Zr3NbC4 (space group R-3m, #166), temperature: 1600 / PET-MAD, by classical dynamics / mean αL (300–1600 K) from uMLIP molecular dynamics: 7.9 ppm/°C
Sc2Fe3Si (space group P63/mmc, #194), temperature: 1600 / PET-OMat, by classical dynamics / mean αL (300–1600 K) from uMLIP molecular dynamics: 13.0 ppm/°C
Ir2NbAl (space group P4/mmm, #123), temperature: 1600 / PET-MAD, by classical dynamics / mean αL (300–1600 K) from uMLIP molecular dynamics: 8.6 ppm/°C
VMoC (space group P3m1), temperature: 1600 / PET-MAD, by classical dynamics / mean αL (300–1600 K) from uMLIP molecular dynamics: 7.6 ppm/°C
Fe3Ir5 (space group Cmmm), temperature: 1600 / PET-OMat, by classical dynamics / mean αL (300–1600 K) from uMLIP molecular dynamics: 11.2 ppm/°C
Hf5Al2C3 (space group R-3m, #166), temperature: 1600 / PET-MAD, by classical dynamics / mean αL (300–1600 K) from uMLIP molecular dynamics: 9.4 ppm/°C
Sc4TiN5 (space group I4/mmm), temperature: 1600 / PET-MAD, by classical dynamics / mean αL (300–1600 K) from uMLIP molecular dynamics: 11.6 ppm/°C
NiPt3Si4 (space group P21/m, #11), temperature: 1600 / PET-MAD, by classical dynamics / mean αL (300–1600 K) from uMLIP molecular dynamics: 13.1 ppm/°C
MgAl6O10 (space group Cm, #8), temperature: 1600 / PET-MAD, by classical dynamics / mean αL (300–1600 K) from uMLIP molecular dynamics: 9.8 ppm/°C
Ti5VC5 (space group C2/m, #12), temperature: 1600 / PET-MAD, by classical dynamics / mean αL (300–1600 K) from uMLIP molecular dynamics: 7.6 ppm/°C
B27 titanium monosilicide, temperature: 1600 / PET-MAD, by classical dynamics / mean αL (300–1600 K) from uMLIP molecular dynamics: 10.7 ppm/°C
Ti3Nb2B6 (space group Cmmm, #65), temperature: 1600 / PET-MAD, by classical dynamics / mean αL (300–1600 K) from uMLIP molecular dynamics: 8.2 ppm/°C
Fe4AlSi3 (space group P4/mmm, #123), temperature: 1600 / PET-MAD, by classical dynamics / mean αL (300–1600 K) from uMLIP molecular dynamics: 11.4 ppm/°C
TaW7 (space group Im-3m, #229), temperature: 1600 / PET-MAD, by classical dynamics / mean αL (300–1600 K) from uMLIP molecular dynamics: 6.0 ppm/°C
Ta5Al3C (space group P63/mcm, #193), temperature: 1600 / PET-MAD, by classical dynamics / mean αL (300–1600 K) from uMLIP molecular dynamics: 8.7 ppm/°C
TiGeSb (space group P4/nmm, #129), temperature: 1600 / PET-MAD, by classical dynamics / mean αL (300–1600 K) from uMLIP molecular dynamics: 16.5 ppm/°C
Zr4AlN2 (space group Cmcm, #63), temperature: 1600 / PET-MAD, by classical dynamics / mean αL (300–1600 K) from uMLIP molecular dynamics: 10.4 ppm/°C
Ta3Ru5B2 (space group P4/mbm, #127), temperature: 1600 / PET-MAD, by classical dynamics / mean αL (300–1600 K) from uMLIP molecular dynamics: 7.6 ppm/°C
Hf2Co3Ni4 (space group C2/m, #12), temperature: 1600 / PET-OMat, by classical dynamics / mean αL (300–1600 K) from uMLIP molecular dynamics: 13.4 ppm/°C
CoAl5 (space group I4/mcm, #140), temperature: 1600 / PET-MAD, by classical dynamics / mean αL (300–1600 K) from uMLIP molecular dynamics: 16.5 ppm/°C
CaNbB4 (space group P6/mmm), temperature: 1600 / PET-MAD, by classical dynamics / mean αL (300–1600 K) from uMLIP molecular dynamics: 10.8 ppm/°C